Compound; Space group; Case; Method; Remark; Result
gaseous Te(NH2)(OtBu); -; name: amido(tert-butoxo)tellurium; r2SCAN-D4//ωB97X-D3(BJ); not checked against measurements; "vertical ionisation energy (VIE) 7.78 eV; AIE 7.38 eV; adiabatic electron affinity (EA_a) 0.85 eV; anion vertical electron detachment energy (VEDE) 2.07 eV"
amorphous MgSiO3 network; -; reaction Mg-O + HCl → Mg-Cl + H-O of one molecule with one Mg-O bond, one Mg–O bond (3.71 Å, chosen for a low saddle-point energy), Mg under attack 5-fold coordinated by O, leaving O shared by 2 Si and 1 Mg at 66°, 116° and 143° to the bond; PBE0-D3(BJ) on r2SCAN+rVV10 geometries; a learned potential made the glass; theoretical band gap Eg at Γ of the pristine host (no molecule present) 6.10 eV
(101) face of α-cristobalite (SiO2) bearing 4.9 single silanols (≡Si–OH) per square nanometre; -; "reaction Sn-O-H* + ZrCl4 → Sn-O-ZrCl3* + HCl (next cycle's ligand exchange; following O-H* + SnCl4 → O-SnCl3* + HCl and then O-SnCl3* + H2O → O-SnCl2(OH)* + HCl and then O-SnCl2(OH)* + H2O → O-SnCl(OH)2* + HCl and then O-SnCl(OH)2* + H2O → O-Sn(OH)3* + HCl; the grafted Sn is bonded to one O and one OH of the surface), simulation cell of area 1.63 nm²"; r2SCAN+rVV10; the starting surface has a lower form; "saddle-point distance R(H···Cl) of the bond formed in the reaction 1.31 Å; saddle-point distance R(Zr···O) of the bond formed in the reaction 1.99 Å; TS bond length of the scissile O-H bond 1.83 Å; TS bond length of the scissile Zr-Cl bond 2.88 Å"
bond scission SiHCl3* → SiCl3* + H* on the δ-Ni2Si(100) slab (b < a < c) terminated in Ni and precovered with 22.9 Ni per nm²; -; A = 1.05 nm²; optB88-vdW//rev-vdW-DF2; "the same calculation in rev-vdW-DF2 missed its lab check on clean surfaces' barriers; the saddle is mainly another motion than the bond's breaking"; ETS relative to the gas-phase reactant -1.00 eV
an adatom of K on free-standing monolayer 1T-SnSe2; -; -; dielectric-dependent range-separated hybrid r2SCAN; -; "lowest-energy charge state for a mid-gap Fermi level 1 e; largest stable q (signed) 1 e; q_min (stable charge states) 0.00 e"
tetragonal LaCu2Si2; I4/mmm, #139; -; RPBE; not checked against measurements; "electron-phonon coupling constant λ 0.240; electron–phonon transport coupling parameter λtr for current along a 0.252; transport electron-phonon coupling strength λtr for current along c 0.242; ω_log 18.7 meV"
amorphous indium gallium zinc oxide with an atomic ratio of In:Ga:Zn = 3:2:1; -; "O atom (bonded to 1 In and 2 Ga; 2.57 Å from the defect) at an O vacancy holding two H (charge 0; as two H on metals; the missing O was bonded to 3 In and 1 Ga; nearest metals In at 2.1 Å, Ga at 2.2 Å, In at 2.4 Å, In at 2.4 Å and Ga at 3.7 Å)"; DFT-r2SCAN; "not checked against measurements; a learned potential made the glass; with the core hole its sign may differ"; "initial-state O 1s core-level binding energy shift relative to the O average in the defect-free film -0.41 eV; initial-state ΔBE(O 1s) vs. the same atom without the defect -0.36 eV"
monoclinic HfO2; P21/c; Os on Hf's site, charge +2, spin 1, about C1 symmetry, nucleus: Os with 7 O at 1.88 to 2.09 Å, part of the defect and with the most spin; DFT-HSE06; "transition-metal guests' couplings missed their lab check; the orbital term is left out, and may be large; the isotropic part lacks core polarization; in a test radical the isotropic part was over 25% off the all-electron value"; b(¹⁸⁹Os) (with A∥ = a + 2b) 23.7 MHz